DFT results

At the HSE level, monoclinic CsRbH₂S₂ (Pm) shows a shortest distance from H to its first shell of neighbours of 1.343 Å and a longest distance from H to its first shell of neighbours of 1.343 Å.

At the HSE level, Rb3Al2GaBi3H3 (R3) (+2% uniaxial strain along [1-100]) (remark: doubtful: two programs disagree under PBEsol) shows a shortest distance from H to its first shell of neighbours of 1.642 Å and a longest distance from H to its first shell of neighbours of 1.653 Å.